Simulation summary

Formula & System & Method & Remark & Most stable charge state from the VBM to the CBM of 4H-SiC [e] \\
\hline
C on Si's site near the interface of nitrided SiO2 on the polar faces of 4H-SiC & 5.8 Å into 4H-SiC from interface 1, Si face (0001) of 4H-SiC against nitrided SiO2 & HSE06 hybrid DFT & one site in one model; shallow levels aren't counted & 0.00 \\